D019 MoRh<sub>3</sub> [P6<sub>3</sub>/mmc, hexagonal], 600 K
functional: r²SCAN
median free path (heat carriers): 11 nm
median speed (heat carriers): 2.0 km/s
median lifetime (heat carriers): 5.5 ps

ScSbSe<sub>3</sub> [R3m, rhombohedral], electrons in the conduction band
functional: HSE06+SOC
highest power factor over relaxation time (with a coefficient of at least 100 microvolt per K, 300 K): 2.6 ×10¹⁰ W/(m K² s)
highest power factor over relaxation time (with a coefficient of at least 100 microvolt per K, 600 K): 14 ×10¹⁰ W/(m K² s)

SiO<sub>2</sub> [Ibam, orthorhombic], electrons in the conduction band
functional: r²SCAN+SOC
Seebeck coefficient at 900 K (doping 1e+18 per cm³): -549 μV/K
Seebeck coefficient at 900 K (doping 1e+19 per cm³): -352 μV/K
Seebeck coefficient at 900 K (doping 1e+20 per cm³): -168 μV/K

MgCrF<sub>4</sub> [C2/c, monoclinic]
functional: r²SCAN+U
isochoric specific heat at 298 K: 0.812 J/(g K)